Simulation summary

RPBE ΔSCF on r2SCAN+rVV10 geometries predicts that a surface Ni atom (bonded to 4 Si, and to Cl of the adsorbate; 0.2 Å above the adsorbate-free surface's top heavy atom) beside intact adsorbed SiMe3Cl on bare NiSi(010), in the setting Pnma, whose b is the shortest axis (coverage 0.89 per nm²) (remark: its lab check passed, but had no case like this; the thin slab distorts; the surface is metastable, as it has a lower form; at best metastable, as a reacted form is lower) has a Ni 2p3/2 binding energy shift relative to the substrate peak of -0.87 eV.